{"formula": "Al2Mg3SiO8", "sg": "Cm, No. 8", "xc": "SCAN+rVV10", "me* [m0]": 0.37}